At the DFT-r2SCAN level, Ho2AlSn2 (P4/mbm) shows an energy above competing phases of 110 meV/atom and a states at Fermi level of 0.47 per eV per atom.

According to r2SCAN+rVV10, Cs2CdSnF6 (No. 225) has a highest vibration at Γ, without the longitudinal shift of 443 cm⁻¹, a strongest Raman line between 120 and 400 cm⁻¹ of 295 cm⁻¹, a scattering efficiency of the strongest Raman line between 120 and 400 cm⁻¹ of 11.2 10⁻⁹ per cm and steradian, a scattering efficiency of all the Raman lines between 120 and 400 cm⁻¹, longitudinal ones aside of 11.8 10⁻⁹ per cm and steradian and a share of the strongest Raman line between 120 and 400 cm⁻¹ in the area of all above 50 cm⁻¹, longitudinal ones aside of 4 %.

At the DFT-HSE06 level, TlSnF3 (No. 129) shows a calculated band gap of 4.05 eV.

According to r2SCAN, for the best-conducting or the mean polarisation, NaHg (No. 227) (remark: above a zero of ε1 at 1.72 eV that is too damped to count) has an energy of the lowest plasmon for the best-conducting or the mean polarisation of 6.82 eV.

According to DFT-r2SCAN, LaPdP (P63/mmc) has a density of 7.24 g/cm³, an energy above competing phases of -84 meV/atom, a cohesive energy of 5.25 eV/atom and a states at Fermi level of 0.16 per eV per atom.

At the DFT-HSE06 level, NaZr2N3 (No. 12) shows a calculated least direct gap of 1.82 eV.

At the derived from perturbation theory for the dielectric response (r2SCAN) level, KAs4O6Br (No. 191) shows a birefringence within the layers of 0.000.

According to DFT-r2SCAN, Mg3Pd2AuH3 (No. 115) has a calculated band gap of 0.00 eV.